Simulation summary

At the PET-MAD, in a cluster expansion on structures that the potential relaxed and DFT didn't level, Li2HgCd (Fm-3m) (pair: Cd Hg) shows a share of antisites at 1000 K by a learned potential's cluster expansion of 50 % and an ordering energy by a learned potential's cluster expansion of -1 meV per atom.